{"compound": "NaIr2B2", "space_group": "Fddd", "method": "r²SCAN", "average 700–1350 nm optical absorption per particle volume for a small spherical nanoparticle in water [μm² per μm³]": 7.6, "average 400–700 nm optical absorption per particle volume for a small spherical nanoparticle in water [μm² per μm³]": 14.2}
{"compound": "Mg₂Cu₃Zn", "space_group": "R-3m, no. 166", "system": "wavelength: 633, thickness: 10", "method": "PBE", "average 700–1350 nm optical absorption per particle volume for a small spherical nanoparticle in water [μm² per μm³]": 2.5, "mean imaginary relative permittivity ε″ due to interband transitions in the 800–2500 nm range": 29.7}
{"compound": "TiMoRe₂", "space_group": "Fm-3m, no. 225", "system": "wavelength: 633, thickness: 10", "method": "PBE", "average 700–1350 nm optical absorption per particle volume for a small spherical nanoparticle in water [μm² per μm³]": 3.0, "mean imaginary relative permittivity ε″ due to interband transitions in the 800–2500 nm range": 68.2}
{"compound": "CdIn₂Sn₂", "space_group": "P-3m1, no. 164", "method": "r2SCAN+rVV10", "average 700–1350 nm optical absorption per particle volume for a small spherical nanoparticle in water [μm² per μm³]": 1.0, "average 400–700 nm optical absorption per particle volume for a small spherical nanoparticle in water [μm² per μm³]": 3.6}
{"compound": "NbRhSi", "space_group": "Pnma, no. 62", "method": "r²SCAN", "average 700–1350 nm optical absorption per particle volume for a small spherical nanoparticle in water [μm² per μm³]": 3.1, "average 400–700 nm optical absorption per particle volume for a small spherical nanoparticle in water [μm² per μm³]": 11.5}
{"compound": "ZrMoP₂", "space_group": "Imm2, no. 44", "method": "r²SCAN", "average 700–1350 nm optical absorption per particle volume for a small spherical nanoparticle in water [μm² per μm³]": 3.5, "average 400–700 nm optical absorption per particle volume for a small spherical nanoparticle in water [μm² per μm³]": 10.1}
{"compound": "L10 NiZn", "space_group": "P4/mmm, no. 123", "system": "wavelength: 633, thickness: 10", "method": "r²SCAN", "average 700–1350 nm optical absorption per particle volume for a small spherical nanoparticle in water [μm² per μm³]": 5.4, "mean imaginary relative permittivity ε″ due to interband transitions in the 800–2500 nm range": 21.2}
{"compound": "CoNi₃P₁₂", "space_group": "R-3, no. 148", "method": "r²SCAN", "average 700–1350 nm optical absorption per particle volume for a small spherical nanoparticle in water [μm² per μm³]": 5.4, "average 400–700 nm optical absorption per particle volume for a small spherical nanoparticle in water [μm² per μm³]": 7.9}
{"compound": "Pd₂Ga", "space_group": "Pnma, no. 62", "method": "r²SCAN", "average 700–1350 nm optical absorption per particle volume for a small spherical nanoparticle in water [μm² per μm³]": 4.7, "average 400–700 nm optical absorption per particle volume for a small spherical nanoparticle in water [μm² per μm³]": 19.5}
{"compound": "Nb₂PdAl₃", "space_group": "P6₃/mmc, no. 194", "method": "r2SCAN+rVV10", "average 700–1350 nm optical absorption per particle volume for a small spherical nanoparticle in water [μm² per μm³]": 4.6, "average 400–700 nm optical absorption per particle volume for a small spherical nanoparticle in water [μm² per μm³]": 14.3}
{"compound": "Sc4GeSi3", "space_group": "Pmm2", "system": "wavelength: 633, thickness: 10", "method": "PBEsol", "average 700–1350 nm optical absorption per particle volume for a small spherical nanoparticle in water [μm² per μm³]": 7.1, "mean imaginary relative permittivity ε″ due to interband transitions in the 800–2500 nm range": 20.4}
{"compound": "YPdIn₂", "space_group": "Cmcm, no. 63", "method": "r²SCAN", "average 700–1350 nm optical absorption per particle volume for a small spherical nanoparticle in water [μm² per μm³]": 5.5, "average 400–700 nm optical absorption per particle volume for a small spherical nanoparticle in water [μm² per μm³]": 17.6}
{"compound": "ThIr₃B₂", "space_group": "P6/mmm, no. 191", "method": "r²SCAN", "average 700–1350 nm optical absorption per particle volume for a small spherical nanoparticle in water [μm² per μm³]": 3.2, "average 400–700 nm optical absorption per particle volume for a small spherical nanoparticle in water [μm² per μm³]": 14.1}
{"compound": "Heusler LuPd₂Sn", "method": "r²SCAN", "average 700–1350 nm optical absorption per particle volume for a small spherical nanoparticle in water [μm² per μm³]": 6.2, "average 400–700 nm optical absorption per particle volume for a small spherical nanoparticle in water [μm² per μm³]": 24.8}
{"compound": "TiRhGa", "space_group": "F-43m, no. 216", "method": "r²SCAN", "average 700–1350 nm optical absorption per particle volume for a small spherical nanoparticle in water [μm² per μm³]": 5.1, "average 400–700 nm optical absorption per particle volume for a small spherical nanoparticle in water [μm² per μm³]": 13.4}
{"compound": "CaLuPd₂", "space_group": "P4/mmm, no. 123", "method": "r²SCAN", "average 700–1350 nm optical absorption per particle volume for a small spherical nanoparticle in water [μm² per μm³]": 4.4, "average 400–700 nm optical absorption per particle volume for a small spherical nanoparticle in water [μm² per μm³]": 39.6}